With PBEsol, we obtain for Sc$_5$Al$_2$As$_7$ (C2/m) a formation energy of -1.0 eV/atom.
Calculations on ordered Cs$_{0.5}$Na$_{0.5}$Cl (Cmcm) with PBEsol yield a formation energy of -1.9 eV/atom.
Calculations on Sn$_2$Ge$_5$Se$_7$ (C2/m) with PET-OMAD-S (machine-learned potential) yield a formation energy of -0.3 eV/atom.
Experiment gives TiO2 (P42/mnm) a formation enthalpy of -944 kJ/mol (rutile, 298 K). With revPBE, we obtain for rutile (TiO$_2$) (remark: doubtful: it includes the strain energy of another functional's geometry) a formation energy of -2.8 eV/atom.
With MACE-MPA-0 (machine-learned potential), we obtain for Sr$_2$TiSnO$_6$ (Amm2) a formation energy of -2.8 eV/atom.
Calculations on MgHgCu (Imma) with PBE yield a formation energy of 0.0 eV/atom.
Calculations on CoAgCu (P3m1) with PBE yield a formation energy of 0.3 eV/atom.
Calculations on CrMoN$_2$ (P6$_3$/mmc) with MACE-MPA-0 (machine-learned potential) yield a formation energy of -0.5 eV/atom.
With PET-OMat-S (machine-learned potential), we obtain for ScAlBN3 (P3m1) a formation energy of -1.0 eV/atom.
With LDA, we obtain for RbNaMgF$_4$ (P4/mmm) (remark: doubtful: it includes the strain energy of another functional's geometry) a formation energy of -3.0 eV/atom.
Calculations on Mo$_4$Nb$_2$N$_3$ (C2/m) with SCAN (remark: doubtful: it includes the strain energy of another functional's geometry) yield a formation energy of -0.6 eV/atom.
Calculations on KBiS2 (R-3m) with PBE yield a formation energy of -0.8 eV/atom.
With r2SCAN, we obtain for ScIn2AlN4 (P-42m) a formation energy of -0.9 eV/atom.
Calculations on TiZn$_2$ (Fd-3m) with r2SCAN yield a formation energy of -0.3 eV/atom.
Calculations on ordered Ge$_{0.3125}$Si$_{0.6875}$ (Pm) with PBE yield a formation energy of 0.0 eV/atom.
In experiments on LiH2N (I-4), the formation enthalpy is -179.5 kJ/mol, or -0.4651 eV/atom (single crystal, 298 K). Calculations on LiH2N (P42/ncm) with MACE-MPA-0+D3(BJ) (machine-learned potential) yield a formation energy of -0.6 eV/atom.